Q: What does r2SCAN give for Dy₄NiTl (F-43m)?
A: The volume is 25.7 Å³/atom.